First-principles data

CoPt3 in R-3m
functional: r2SCAN
Vzz at the Co nucleus: 1.45 ×10²¹ V/m²
Co quadrupolar coupling magnitude: 14.7 MHz
max. NQR freq. (Co): 3.16 MHz

AgRhS2 in P6_3/mmc
functional: r2SCAN shifted to the HSE06 gap
direct-transition absorption coefficient α(589 nm): 5.8 per μm

FeNi8Ge2 in Immm
functional: r2SCAN with spin–orbit coupling
magnetocrystalline anisotropy coefficient: 0.26 MJ/m³
MCA energy: 0.069 meV per magnetic atom

TlHgI in P4/nmm
functional: r2SCAN+rVV10
Vzz at the Tl nucleus: -2.56 ×10²¹ V/m²
Vzz at the Hg nucleus: 4.04 ×10²¹ V/m²
ηQ(Hg): 0.00
Hg quadrupolar coupling magnitude: 37.8 MHz
max. NQR freq. (Hg): 18.9 MHz

LiNbO3-type ZnTiO3, substitutional Al impurity at the Ti site, at the chemical potential limit most favorable to the defect
functional: r2SCAN with HSE06 band edges
remark: further charges may be stable
E_form (EF at midgap): 0.56 eV

La3Fe in Pnma
functional: r2SCAN
mean spins by Hirshfeld partitioning (Fe): 1.75 μB

2H-MoSeS in P6_3mc
functional: HSE06 with spin–orbit coupling
S (undoped, τ ∝ 1/DOS, 600 K): 771 μV K⁻¹

CaY3Ir in P21/m, 193Ir Mössbauer spectrum
functional: r2SCAN
quadrupole splitting ΔEQ of Ir: -3.82 mm/s
Vzz at the Ir nucleus: -24.1 ×10²¹ V/m²
ηQ(Ir): 0.42

Ru2Si3 in Pbcn
functional: GW (G₀W₀@r2SCAN)
calculated band gap: 0.92 eV
observed: band gap = 1.04 eV (orthorhombic, single crystal)

AlVO4 in I-4, vanadium on the Al site
functional: r2SCAN with HSE06 band edges
remark: further charges may be stable
ZPL (h⁺ capture at q = 0): 2.89 eV
reorganization energy for hole capture by the q = 0 defect: 0.73 eV
average phonon energy for hole capture in charge state 0: 118 meV
Huang–Rhys factor (lower bound) for hole capture in the 0 charge state: 6.2
classical barrier height Eb for nonradiative h⁺ capture at q = 0: 1.60 eV
PL band maximum ħω_max for radiative capture of a VBM hole in charge state 0: 2.16 eV

La3MnPt8 in R3m
functional: r2SCAN with spin–orbit coupling
magnetocrystalline anisotropy coefficient: 0.093 MJ/m³
MCA energy: 0.13 meV per magnetic atom

Sr2Ag2ZrS5 in C2/m, hole carriers
functional: r2SCAN with spin–orbit coupling
remark: The undoped crystal's own electrons and holes change the coefficient by 10 μV/K or more up to 10¹⁸ per cm³ at 600 K and up to 10¹⁹ at 900 K, and the second set's often at heavier doping and lower temperature too. Those values, of which some even have their sign reversed, hang on the gap, and on giving electrons and holes the same relaxation time. r2SCAN usually makes a gap too narrow. HSE06 gives these bands a gap of 1.16 eV
900 K Seebeck coefficient when doped to 1e+18 carriers per cubic centimeter: -20 μV K⁻¹

Sn(100)/β-gallia-structured Al2O3(100) stack
functional: r2SCAN+rVV10
interfacial distance: 3.27 Å

Ba2LaRuO6 in R-3
functional: r2SCAN with spin–orbit coupling
m_orb(Ru) for M ∥ [0.57 −0.08 1]: -0.018 Bohr magnetons
m_orb(O) for M ∥ [0.57 −0.08 1]: 0.004 Bohr magnetons
m_orb(Ru) for M ∥ [1 −0.39 −0.13]: -0.017 Bohr magnetons
m_orb(O) for M ∥ [1 −0.39 −0.13]: 0.004 Bohr magnetons

La4Al2O9 in P2_1/c, substitutional Co impurity at the Al site, Wyckoff position 4e (0.15, 0.19, 0.62), at the chemical potential limit most favorable to the defect
functional: r2SCAN with HSE06 band edges
defect formation energy at the valence band maximum (q = 0): 0.23 eV

CaPtO3(010) deposited on YOF(0001)
functional: r2SCAN+rVV10
minimum interfacial distance: 2.47 Å
dipole potential step across the interface: -0.27 eV

Ga4Sb3As in I-42m, Ga vacancy
functional: HSE06
remark: further charges may be stable
transition level ε(+1/-1) measured from the VBM: 0.12 eV
transition level ε(+1/-1) measured down from the CBM: 0.76 eV

MgLa contact to InP(110)
functional: r2SCAN with HSE06 band edges
remark: this method failed its lab check
Ec − EF at the interface: 0.15 eV

BaSi6N8 in Imm2
functional: r2SCAN
remark: signs depend on the cell's orientation
linear electro-optic coefficient r13: -0.14 pm/V
linear electro-optic coefficient r51: 0.14 pm/V

MnRh6SiAs3 in P-6m2
functional: r2SCAN with spin–orbit coupling
local orbital moment on Mn for spin quantisation along the c axis: 0.010 Bohr magnetons
orbital moment of Mn for a-axis magnetisation: 0.015 Bohr magnetons

Rh2CrIn in I4/mmm
functional: r2SCAN with spin–orbit coupling
m_orb(Rh) for M ∥ [0 1 0.04]: 0.018 Bohr magnetons
m_orb(Cr) for M ∥ [0 1 0.04]: 0.023 Bohr magnetons
orbital moment of Cr for a-axis magnetisation: 0.018 Bohr magnetons

SC16 GaAs
functional: HSE06 with spin–orbit coupling
S (undoped, τ ∝ 1/DOS, 300 K): -37 μV K⁻¹
S (undoped, τ ∝ 1/DOS, 900 K): -26 μV K⁻¹

MgVCl4 in P2/m
functional: r2SCAN with spin–orbit coupling
m_orb(V) for M ∥ [−0.01 0 1]: -0.022 Bohr magnetons

inverse perovskite Sr3GeO in Pnma, free carriers (electrons)
functional: r2SCAN with spin–orbit coupling
remark: The undoped crystal's own electrons and holes change the coefficient by 10 μV/K or more up to 10¹⁸ per cm³ at 600 K and up to 10¹⁹ at 900 K, and the second set's often at heavier doping and lower temperature too. Those values hang on the gap, and on giving electrons and holes the same relaxation time. r2SCAN usually makes a gap too narrow. HSE06 gives these bands a gap of 0.70 eV
600 K Seebeck coefficient when doped to 1e+21 carriers per cubic centimeter: -49 μV K⁻¹